DFT results

We ran r²SCAN on Sr2Ni3CuAs4 (P-4m2) and found that its electronic density of states at the Fermi level N(E_F) is 0.44 per eV per atom.
We ran r²SCAN on Sc2Ni4Al3 (Cmce) and found that its electronic density of states at the Fermi level N(E_F) is 0.55 per eV per atom.
We ran r²SCAN+rVV10 on TaSe3 (P21/m) and found that its electronic density of states at the Fermi level N(E_F) is 0.24 per eV per atom.
When Pd8In2Ge (Immm) is calculated with r²SCAN, the electronic density of states at the Fermi level N(E_F) is 0.35 per eV per atom.